Computed values

[GGA-PBEsol] Ge3Si2C (space group P3m1), +2% equibiaxial strain in (11-20), other strain components zero: average DOS within approximately ±0.2 eV of the Fermi level = 0.089 states/eV per atom, energy relative to the unstrained structure = 9.807 meV per atom, average in-plane stress (tensile positive) = 4.291 GPa
[r²SCAN] Ni2NBr (space group P3m1): average DOS within approximately ±0.2 eV of the Fermi level = 0.894 states/eV per atom
[r²SCAN] TaVN2 (space group Pmm2), -3% uniaxial deformation along [100]: average DOS within approximately ±0.2 eV of the Fermi level = 0.087 states/eV per atom, energy relative to the unstrained structure = 24.52 meV per atom, longitudinal stress in uniaxial tension (+) or compression (−) = -27.30 GPa
[GGA-PBEsol] Li2CoMn3O8 (space group R3m), +1% (0001) biaxial strain (remark: doubtful: the gap is so narrow that the bands may be crossed or inverted): calculated energy gap = 0.03 eV